- Ir(111) with one fcc-bound O atom per four top-layer Ir atoms (2×2 periodicity), surface Ir atom (bonded to 9 Ir, and to C of the adsorbate; 1.1 Å below the adsorbate-free surface's top heavy atom) beside intact adsorbed CoCp(CO)2, at a coverage of 0.98/nm²: r²SCAN on r²SCAN+rVV10 geometries (remark: partly dissociated, with a bond stretched by over 18%; at best metastable, as a reacted form is lower; a bond of the surface opens) ground-state q$_{Bader}$(Ir) 0.07 e, Bader charge of Ir with the core hole (hole charge included) -0.10 e